Calculated properties

When an N atom (in C8H18N2W; bonded to C and W; one of 2 alike) of the adsorbed product of the step O-H* + O-W(NtBu)2(NMe2)* → (O)2W(NtBu)2* + HNMe2 (earlier: W(NtBu)2(NMe2)2 binds at O-H and loses NMe2 as HNMe2) on non-crystalline SiO2 carrying 4.1 OH per nm² of surface (adsorbed at an areal density of 0.69/nm²) is calculated with PBEsol ΔSCF on r2SCAN+rVV10 geometries (remark: not checked against measurements; one small patch, and a learned potential made the glass; the surface is metastable, as it has a lower form; the product may have lower forms), the core-level N 1s binding-energy shift (relative to N bonded to C and W in gaseous W(NtBu)2(NMe2)2) is 0.78 eV.
When As in place of one Ir atom 4.4 Å below the Al/Ir-terminated IrAl(110) surface is calculated with BEEF-vdW on rescaled rev-vdW-DF2 geometries (remark: the same calculation in rev-vdW-DF2 missed its lab check on pure metals), the E_subst for As replacing Ir, with μ(As) = E(AsH3, gas) − (3/2)E(H2, gas) and μ(Ir) = E(solid Ir) per atom is 2.90 eV.
We ran rev-vdW-DF2 on H2 adsorbed on the Rh(111) surface precovered with 11.9 × 10^14 O atoms/cm² (in-plane cell area 1.01 nm²) (remark: this method missed its lab check on clean surfaces; it may split as it lands) and found that its shift in adsorption energy vs. the clean surface (positive if weaker) is 0.37 eV.
When the reaction Si-H* + MgCp2 → Si-Mg(C5H5)* + CpH (ligand exchange on a hydrogen-ended surface) on (111)-oriented silicon with H termination (1 H per surface Si) (in-plane supercell area of 1.15 nm²) is calculated with r2SCAN+rVV10 (remark: not checked against measurements), the energy of adsorption of the unreacted species (exothermic taken as negative) is -0.37 eV, the overall reaction energy ΔE (isolated reactants → isolated products) is 0.69 eV, the net energy change for adsorption plus surface reaction, starting from separated reactants and excluding product desorption is 0.32 eV and the E_des of the gas-phase product is 0.37 eV.